SnCu₈(3 0 1) surface (I4/mmm) (slab: large) was studied in the study of adsorption in BEEF-vdW (on RPBE's structures), where its Bayesian error estimate σ for the adsorption energy of hydrogen (BEEF-vdW) equals 0.09 eV.
A dilute Zr solute in Hf₅ScN₅ (C2/m) was studied in r²SCAN, where its dilute heat of solution of Zr equals -0.49 eV, its Zr solution enthalpy at saturation equals 0.09 eV and its volume change per Zr solute atom equals 1.1 Å3.